Computed values

According to a photovoltaic cell's simulation (drift-diffusion, with HSE06's gap and AMSET on r2SCAN's bands), Cd1 Te2 Zn1 (P$\bar{4}$m2, #115) (light: sun, lifetime: 1, gap: HSE06, bands: semilocal) has a solar cell efficiency of 19.2 %, a V$_{oc}$ under sunlight of 0.94 V, a short-circuit photocurrent normalised to incident solar power of 254 mA/W and a FF under sunlight of 81 %.
At the a photovoltaic cell's simulation (drift-diffusion, with HSE06's gap and carriers and r2SCAN's spectrum) level, Al2 As4 Sn1 Zn1 (I$\bar{4}$2m, #121) (light: sun, lifetime: 1, gap: HSE06, bands: hse06) shows a solar cell efficiency of 18.6 %, a V$_{oc}$ under sunlight of 0.87 V, a short-circuit photocurrent normalised to incident solar power of 268 mA/W and a FF under sunlight of 80 %.
At the a photovoltaic cell's simulation (drift-diffusion, with HSE06's gap and AMSET on r2SCAN's bands) level, As8 Ga9 N1 (P1, #1) shows a solar cell efficiency of 4.2 %, a FF under sunlight of 51 %, a short-circuit photocurrent normalised to incident solar power of 432 mA/W and a V$_{oc}$ under sunlight of 0.19 V.